{"compound": "Cs2LiLuCl6", "space_group": "Fm-3m", "method": "r2SCAN with spin–orbit coupling", "SOC-induced valence-band spin splitting [meV]": 0.00, "k-linear spin-splitting coefficient of the valence band [eV Å]": 0.00, "conduction-band spin-orbit splitting ΔSO [eV]": 0.18, "spin-splitting energy ΔE (CB) [meV]": 0.00, "conduction-band spin-splitting coefficient α [eV Å]": 0.00}
{"compound": "GeSi2As3", "space_group": "C2/m", "method": "r2SCAN with spin–orbit coupling", "SOC-induced valence-band spin splitting [meV]": 0.00, "k-linear spin-splitting coefficient of the valence band [eV Å]": 0.00, "spin-splitting energy ΔE (CB) [meV]": 0.00, "conduction-band spin-splitting coefficient α [eV Å]": 0.00}
{"compound": "PtSeBr2", "space_group": "P-1", "method": "r2SCAN with spin–orbit coupling", "SOC-induced valence-band spin splitting [meV]": 0.00, "k-linear spin-splitting coefficient of the valence band [eV Å]": 0.00, "spin-splitting energy ΔE (CB) [meV]": 0.00, "conduction-band spin-splitting coefficient α [eV Å]": 0.00}
{"compound": "K2NaCaCl5", "space_group": "Cmc2_1", "method": "r2SCAN with spin–orbit coupling", "SOC-induced valence-band spin splitting [meV]": 24, "k-linear spin-splitting coefficient of the valence band [eV Å]": 0.22, "spin-splitting energy ΔE (CB) [meV]": 0.00}
{"compound": "Rb4Mg3F10", "space_group": "I4/mmm", "method": "r2SCAN with spin–orbit coupling", "SOC-induced valence-band spin splitting [meV]": 0.00, "k-linear spin-splitting coefficient of the valence band [eV Å]": 0.00, "spin-splitting energy ΔE (CB) [meV]": 0.00, "conduction-band spin-splitting coefficient α [eV Å]": 0.00}
{"compound": "MoB2O6", "space_group": "C2", "method": "r2SCAN with spin–orbit coupling", "SOC-induced valence-band spin splitting [meV]": 12, "spin-splitting energy ΔE (CB) [meV]": 0.00}
{"compound": "CsHS3", "space_group": "P21", "method": "r2SCAN with spin–orbit coupling", "SOC-induced valence-band spin splitting [meV]": 9, "spin-splitting energy ΔE (CB) [meV]": 0.00, "conduction-band spin-splitting coefficient α [eV Å]": 0.06}
{"compound": "stannite copper zinc silicon selenide", "method": "r2SCAN with spin–orbit coupling", "SOC-induced valence-band spin splitting [meV]": 0.00, "spin-splitting energy ΔE (CB) [meV]": 0.00, "conduction-band spin-splitting coefficient α [eV Å]": 0.13}
{"compound": "Ba2CoPaO6", "space_group": "Fm-3m", "method": "r2SCAN with spin–orbit coupling", "SOC-induced valence-band spin splitting [meV]": 0.00, "k-linear spin-splitting coefficient of the valence band [eV Å]": 0.00, "spin-splitting energy ΔE (CB) [meV]": 0.00, "conduction-band spin-splitting coefficient α [eV Å]": 0.00}
{"compound": "Cs4AsH", "space_group": "C2/c", "method": "r2SCAN with spin–orbit coupling", "SOC-induced valence-band spin splitting [meV]": 0.00, "k-linear spin-splitting coefficient of the valence band [eV Å]": 0.00, "spin-splitting energy ΔE (CB) [meV]": 0.00, "conduction-band spin-splitting coefficient α [eV Å]": 0.00}
{"compound": "Sr2LaInSe5", "space_group": "Cmc2_1", "method": "r2SCAN with spin–orbit coupling", "SOC-induced valence-band spin splitting [meV]": 4, "k-linear spin-splitting coefficient of the valence band [eV Å]": 0.23, "spin-splitting energy ΔE (CB) [meV]": 0.00, "conduction-band spin-splitting coefficient α [eV Å]": 0.16}
{"compound": "RbPbLaBr6", "space_group": "P-31c", "method": "r2SCAN with spin–orbit coupling", "SOC-induced valence-band spin splitting [meV]": 0.00, "k-linear spin-splitting coefficient of the valence band [eV Å]": 0.00, "spin-splitting energy ΔE (CB) [meV]": 0.00, "conduction-band spin-splitting coefficient α [eV Å]": 0.00}
{"compound": "Rb2K3InI6", "space_group": "C2/m", "method": "r2SCAN with spin–orbit coupling", "SOC-induced valence-band spin splitting [meV]": 0.00, "k-linear spin-splitting coefficient of the valence band [eV Å]": 0.00, "spin-splitting energy ΔE (CB) [meV]": 0.00, "conduction-band spin-splitting coefficient α [eV Å]": 0.00}
{"compound": "C18H16N2S2", "space_group": "P21/c", "method": "r2SCAN with spin–orbit coupling", "SOC-induced valence-band spin splitting [meV]": 0.00, "k-linear spin-splitting coefficient of the valence band [eV Å]": 0.00, "spin-splitting energy ΔE (CB) [meV]": 0.00, "conduction-band spin-splitting coefficient α [eV Å]": 0.00}
{"compound": "Cs3Bi3SnS8", "space_group": "R-3m", "method": "r2SCAN with spin–orbit coupling", "SOC-induced valence-band spin splitting [meV]": 0.00, "k-linear spin-splitting coefficient of the valence band [eV Å]": 0.00, "spin-splitting energy ΔE (CB) [meV]": 0.00, "conduction-band spin-splitting coefficient α [eV Å]": 0.00}
{"compound": "manganese disulfide", "space_group": "P2_1/c", "method": "r2SCAN with spin–orbit coupling", "SOC-induced valence-band spin splitting [meV]": 0.00, "k-linear spin-splitting coefficient of the valence band [eV Å]": 0.00, "spin-splitting energy ΔE (CB) [meV]": 0.00, "conduction-band spin-splitting coefficient α [eV Å]": 0.00}
{"compound": "Bi3TaO7", "space_group": "P-1", "method": "r2SCAN with spin–orbit coupling", "SOC-induced valence-band spin splitting [meV]": 0.00, "k-linear spin-splitting coefficient of the valence band [eV Å]": 0.00, "spin-splitting energy ΔE (CB) [meV]": 0.00, "conduction-band spin-splitting coefficient α [eV Å]": 0.00}
{"compound": "SrZnSbBr", "space_group": "R-3m", "method": "r2SCAN with spin–orbit coupling", "SOC-induced valence-band spin splitting [meV]": 0.00, "k-linear spin-splitting coefficient of the valence band [eV Å]": 0.00, "spin-splitting energy ΔE (CB) [meV]": 0.00, "conduction-band spin-splitting coefficient α [eV Å]": 0.00}
{"compound": "C10H10CdCl4N2", "space_group": "C2/c", "method": "r2SCAN with spin–orbit coupling", "SOC-induced valence-band spin splitting [meV]": 0.00, "k-linear spin-splitting coefficient of the valence band [eV Å]": 0.00, "spin-splitting energy ΔE (CB) [meV]": 0.00, "conduction-band spin-splitting coefficient α [eV Å]": 0.00}
{"compound": "CsH2PO2", "space_group": "Pnma", "method": "r2SCAN with spin–orbit coupling", "SOC-induced valence-band spin splitting [meV]": 0.00, "k-linear spin-splitting coefficient of the valence band [eV Å]": 0.00, "spin-splitting energy ΔE (CB) [meV]": 0.00, "conduction-band spin-splitting coefficient α [eV Å]": 0.00}
{"compound": "Li2Pb(OH)6", "space_group": "P2_1/c", "method": "r2SCAN with spin–orbit coupling", "SOC-induced valence-band spin splitting [meV]": 0.00, "k-linear spin-splitting coefficient of the valence band [eV Å]": 0.00, "spin-splitting energy ΔE (CB) [meV]": 0.00, "conduction-band spin-splitting coefficient α [eV Å]": 0.00}
{"compound": "bismuth oxyfluoride", "space_group": "P2_1/c", "method": "r2SCAN with spin–orbit coupling", "SOC-induced valence-band spin splitting [meV]": 0.00, "k-linear spin-splitting coefficient of the valence band [eV Å]": 0.00, "spin-splitting energy ΔE (CB) [meV]": 0.00, "conduction-band spin-splitting coefficient α [eV Å]": 0.00}
{"compound": "C11H15ClN2O3S", "space_group": "P-1", "method": "r2SCAN with spin–orbit coupling", "SOC-induced valence-band spin splitting [meV]": 0.00, "k-linear spin-splitting coefficient of the valence band [eV Å]": 0.00, "spin-splitting energy ΔE (CB) [meV]": 0.00, "conduction-band spin-splitting coefficient α [eV Å]": 0.00}
{"compound": "tricalcium phosphate", "space_group": "P2_1/c", "method": "r2SCAN with spin–orbit coupling", "SOC-induced valence-band spin splitting [meV]": 0.00, "k-linear spin-splitting coefficient of the valence band [eV Å]": 0.00, "spin-splitting energy ΔE (CB) [meV]": 0.00, "conduction-band spin-splitting coefficient α [eV Å]": 0.00}